DFT results

amorphous InGaZnO4, O atom (neighbours Ga at 1.89 Å (which has 5 O), In at 2.07 Å (6 O), In at 2.28 Å (6 O), In at 2.52 Å (6 O)), non-defective cell, melt-quench realization 1, spectrum broadened by 1 eV, photon energies calibrated using the experimental ZnO peak; LAK with a full core hole on r²SCAN geometries (remark: not checked against measurements; a learned potential made the glass); maximum cross-section σ_max of the 1st of 3 O K-edge absorption peaks 0.92 Mb; O K-edge XANES peak height (absolute cross section, 2nd of 3 peaks) 0.74 Mb; O K-edge absorption cross section at the 3rd of 3 peaks 0.77 Mb
amorphous In-Ga-Zn oxide (In:Ga:Zn = 2:1:1), O atom (neighbours Zn at 1.86 Å (which has 3 O), In at 2.19 Å (5 O), In at 2.28 Å (5 O), In at 2.47 Å (6 O); 3.86 Å from the defect) at an O vacancy (charge 0; the missing O was bonded to 3 In and 1 Ga; nearest metals In at 1.5 Å, In at 1.9 Å, Ga at 2.4 Å, In at 2.8 Å and Zn at 3.2 Å), 1 eV broadening, energy scale calibrated to ZnO's measured peak; r²SCAN with a full core hole (remark: not checked against measurements; a learned potential made the glass; includes a lasting rearrangement of the glass); maximum cross-section σ_max of the 1st of 3 O K-edge absorption peaks 1.19 Mb; O K-edge XANES peak height (absolute cross section, 2nd of 3 peaks) 0.73 Mb; O K-edge absorption cross section at the 3rd of 3 peaks 0.39 Mb